Simulation summary

1. anatase cell of 16 TiO2 units with lead replacing 1 of the titanium atoms and 2 H in the interstices, lowest arrangement found, stress-free, space group C2, the ideal anatase cell's axes a ≤ b: r2SCAN+rVV10 (remark: not checked against measurements; includes local shifts around the defects) mean polar off-centring of titanium along the a axis 0.021 angstrom, mean Ti polar displacement along the b axis 0.021 angstrom, mean polar off-centring of titanium along the c axis 0.000 angstrom, ionic polarisation (point-charge model, formal valences) 2.9 μC cm⁻²
2. Sr5Ti4O13:K,Ta (RP structure, 1 K_Sr and 1 Ta_Ti per 2 f.u.), lowest arrangement found, stress-free, space group C2, the ideal Ruddlesden-Popper cell's axes a ≤ b: LDA (remark: not checked against measurements; includes local shifts around the defects) mean polar off-centring of titanium along the a axis 0.000 angstrom, mean Ti polar displacement along the b axis 0.000 angstrom, mean polar off-centring of titanium along the c axis 0.035 angstrom
3. perovskite BaTiO3 with 2 Na for Ba and 1 O vacancy in 8 formula units, lowest arrangement found, stress-free, space group Pm, pseudocubic axes a ≤ b ≤ c: GGA-PBEsol (remark: not checked against measurements; includes local shifts around the defects) mean polar off-centring of titanium along the a axis 0.000 angstrom, mean Ti polar displacement along the b axis 0.072 angstrom, mean polar off-centring of titanium along the c axis 0.160 angstrom
4. perovskite BaTiO3 with 1 Pb for Ba in 8 formula units, stress-free, space group R3m, pseudocubic axes a ≤ b ≤ c: LDA (remark: not checked against measurements; includes local shifts around the defects) mean polar off-centring of titanium along the a axis 0.081 angstrom, mean Ti polar displacement along the b axis 0.081 angstrom, mean polar off-centring of titanium along the c axis 0.081 angstrom
5. superlattice of alternating (100) layers of anatase TiO2 and ZrO2, 2 and 2 cation planes in turn, stress-free, space group Pc, the ideal anatase cell's axes: LDA (remark: not checked against measurements; its symmetry isn't settled) mean polar off-centring of titanium along the a axis 0.000 angstrom, mean Ti polar displacement along the b axis 0.001 angstrom, mean polar off-centring of titanium along the c axis 0.001 angstrom, ionic polarisation (point-charge model, formal valences) 0.3 μC cm⁻²
6. (Nd, Al) co-substituted perovskite SrTiO3 (1 Nd on Sr sites and 1 Al on Ti sites per 8 formula units), one quasi-random cell, stress-free, space group P1, pseudocubic axes a ≤ b ≤ c: GGA-PBEsol (remark: not checked against measurements; omits the quantum motion that keeps real SrTiO3 non-polar; includes local shifts around the defects) mean polar off-centring of titanium along the a axis 0.005 angstrom, mean Ti polar displacement along the b axis 0.026 angstrom, mean polar off-centring of titanium along the c axis 0.026 angstrom
7. Ca-substituted BaTiO3 perovskite (1 Ca replacing Ti, 1 O vacancy, 8-f.u. cell), lowest arrangement found, stress-free, space group P1, pseudocubic axes a ≤ b ≤ c: GGA-PBEsol (remark: not checked against measurements; functionals give different space groups; includes local shifts around the defects) mean polar off-centring of titanium along the a axis 0.006 angstrom, mean polar off-centring of titanium along the c axis 0.180 angstrom
8. perovskite BaTiO3 with 4 K for Ba and 4 Nb for Ti in 8 formula units, one quasi-random cell, stress-free, space group Cc, pseudocubic axes a ≤ b ≤ c: LDA (remark: not checked against measurements; includes local shifts around the defects) mean polar off-centring of titanium along the a axis 0.030 angstrom, mean Ti polar displacement along the b axis 0.079 angstrom, mean polar off-centring of titanium along the c axis 0.079 angstrom